Computed values

## aminated monoclinic HfO2(001), with 3.8 bridging NH2 and 3.8 bridging OH per nm², reaction NH2* + aniline → NHPh* + NH3, 1.06 nm² cell, gas at 10 Pa
transition-state theory on rev-vdW-DF2//r²SCAN+rVV10 results
remark: this method missed its lab check on sticking probabilities; the slab has a lower form
Arrhenius activation energy of the reaction from the adsorbed state (250 °C): 0.73 eV
log10 of the rate constant of the reaction from the adsorbed state in s⁻¹ (250 °C): 5.9
log10 of the reverse rate constant in s⁻¹ (250 °C): 12.5
log10 of the reaction probability per collision (250 °C): -5.1

## a single Cu adatom at an A step (with a square microfacet), with In in every second site of its edge, of Cu(111)
GGA-PBEsol results
remark: the same calculation in r2SCAN+rVV10 missed its lab check on barriers; the adatom is metastable, as it's lower once it enters or rearranges the surface; the added element's arrangement is assumed
hopping barrier on the upper terrace: 0.058 eV
hopping barrier along the step's foot: 0.324 eV
barrier for descending the step by a hop, from its upper edge: 0.617 eV
Ehrlich-Schwoebel barrier by a hop (descent saddle less terrace saddle): 0.466 eV
barrier for descending the step by exchange, from its upper edge: 0.185 eV
Ehrlich-Schwoebel barrier by exchange (descent saddle less terrace saddle): 0.035 eV

## clean (010) face of orthorhombic NiSi (Pnma, shortest axis b), Cl atom (bonded to Si of the surface) of reacted SiH3Cl (split into SiH3 (on Ni and Si) and Cl (on Si)), adsorbed at a surface density of 0.89 × 10¹⁴ per cm²
RPBE ΔSCF on r²SCAN+rVV10 geometries results
remark: its lab check passed, but had no case like this; the thin slab distorts; the surface is metastable, as it has a lower form; other products may be lower
core-level Cl 2p3/2 binding energy (from the Fermi level, calibrated to one measured line): 198.75 eV

## H-terminated Si(110) except at the reaction site, reaction GeH3CH3(g) → GeH2CH3* + H* (dissociative adsorption) at two bonded surface atoms (bare Si and bare Si), 1.25 nm² surface cell
transition-state theory on HSE06-D3(BJ)//r²SCAN+rVV10 with a CCSD(T) cluster correction results
remark: r2SCAN+rVV10 missed its lab check on barriers
log10 of the rate constant of crossing the barrier in s⁻¹ (from the adsorbed state, 800 °C): 10.1
log10 of the rate constant of crossing the barrier in s⁻¹ (from the adsorbed state, 1000 °C): 10.5

## Ir adatom on a free-standing 1H-WS2 monolayer containing a single top-layer S vacancy, adsorbed from above
r²SCAN+rVV10 results
Bader charge of Ir: -0.39 e
Hirshfeld moment of Ir: 0.74 μB
net spin moment: 1 μB
shortest Ir-W distance: 2.51 Å

## titanium (P6_3/mmc), extrinsic (extra-plane) stacking fault on (0001)
r²SCAN results
remark: rough
expansion normal to the fault: 0.12 Å

## amorphous SiO2 with 4.1 OH per nm², C atom (in C2H5Ga; bonded to 2 H, C and Ga) of the adsorbed product of the step O-H* + O-GaEt2* → (O)2GaEt* + C2H6 (earlier: GaEt3 binds at O-H and loses Et as C2H6), coverage 0.69 per nm²
HSE06 ΔSCF on r²SCAN+rVV10 geometries results
remark: its lab check passed, but had no case like this; one small patch, and a learned potential made the glass; the surface is metastable, as it has a lower form; the product may have lower forms
core-level C 1s binding energy (from the vacuum level of the adsorbate-free surface, calibrated to one measured line): 290.54 eV

## the gas-phase reaction Ir(CH2CHCHCH2)Cp → Ir(CH2CHCHCH2) + Cp
PBE0-D3(BJ) results
remark: not checked against measurements
reaction enthalpy at 298 K: 522.0 kJ/mol
reaction entropy at 298 K and 1 bar: 221 J/(mol K)

## Si2N2O (Cmc21), vacancy of O next to a vacancy of Si, charge -3, spin 1/2, about C1 symmetry, nucleus: O with 2 Si at 1.63 Å, 3.75 Å from the atom with the most spin
r²SCAN on HSE06 geometries results
remark: in a test radical the isotropic part was over 25% off the all-electron value
isotropic ¹⁷O hyperfine coupling a: -5.12 MHz
axial ¹⁷O hyperfine coupling b (A∥ = a + 2b): -0.37 MHz

## rhodium aluminide (Pm-3m), freestanding 1.05-nm-thick (110)-oriented thin film, thickness: 5 atomic layers, adsorbate: O (ordered, top side only), coverage: 8 atoms/nm²
RPBE on rescaled r²SCAN geometries results
remark: not checked against measurements
adsorption energy per O atom (against ½ O2, negative if bound, without zero-point energy): -2.70 eV

## gaseous Ir(dmae)2, name: bis(2-dimethylaminoethoxo)iridium
ωB97M-V//ωB97X-D3(BJ) results
remark: more diffuse functions might bind the anion more; the ion is at best metastable
Ir 5d share of the extra electron's orbital in the relaxed anion: 84 %
O 2p share of the extra electron's orbital in the relaxed anion: 13 %
root-mean-square radius of the extra electron's orbital in the relaxed anion: 1.4 Å

## amorphous Ga-Zn oxide (Ga:Zn = 1:5), Zn atom (bonded to 4 O; 2.50 Å from the defect) at interstitial H (charge -1; as a hydroxyl; nearest metals Zn at 2.5 Å, Zn at 2.6 Å, Zn at 2.7 Å, Zn at 3.0 Å and Zn at 3.0 Å)
r²SCAN results
remark: such values missed their lab check; a learned potential made the glass; it may ionize in a larger cell; metals trap two of the electrons, and in HSE06 such forms are almost never as stable as charge +1; the sign means little, as η is near 1
quadrupole coupling C_Q of ⁶⁷Zn: -31.4 MHz
field-gradient asymmetry η: 0.90

## Sr–Os pair (neutral atoms, isolated), lowest of the calculated electronic states
scalar-relativistic r²SCAN results
energy of the next electron configuration found above the lowest (0.35 Å apart): 0.03 eV
energy of the next electron configuration found above the lowest (0.4 Å apart): 0.12 eV
energy of the next electron configuration found above the lowest (1.6 Å apart): 0.99 eV
energy of the next electron configuration found above the lowest (1.8 Å apart): 0.28 eV
energy of the next electron configuration found above the lowest (2 Å apart): 0.91 eV
energy of the next electron configuration found above the lowest (2.2 Å apart): 0.19 eV

## clean Rh(111) surface, C atom (bonded to 3 H and C) of intact adsorbed EtOH, adsorbed at a surface density of 1.01 × 10¹⁴ per cm²
r²SCAN ΔSCF on r²SCAN+rVV10 geometries results
remark: not checked against measurements
core-level C 1s binding-energy shift (relative to C bonded to 3 H and C in gaseous EtOH, after adding the adsorbate-free surface's work function): -1.02 eV
initial-state part of the C 1s shift (relative to C bonded to 3 H and C in gaseous EtOH, after adding the adsorbate-free surface's work function): 1.27 eV
final-state (screening) part of the C 1s shift (relative to C bonded to 3 H and C in gaseous EtOH, after adding the adsorbate-free surface's work function): -2.29 eV

## B and Gd co-doped wurtzite AlN (8.33% and 8.33% of cation sites, respectively), zero pressure, one Al40B4Gd4N48 SQS, single-domain state
GGA-PBEsol results
remark: not checked against measurements
elastic constant C11: 299 GPa
elastic constant C12: 115 GPa
elastic constant C13: 117 GPa
elastic constant C33: 304 GPa
elastic constant C44: 92 GPa

## gas-phase reaction SiF3(NHtBu) → SiF3(NH2) + Me2C=CH2
transition-state theory on CCSD(T)//PBE0-D3(BJ) results
remark: not checked against measurements
log10 of the high-pressure rate constant in s⁻¹ (200 °C): -18.5
log10 of the high-pressure rate constant in s⁻¹ (300 °C): -12.9
log10 of the high-pressure rate constant in s⁻¹ (400 °C): -8.9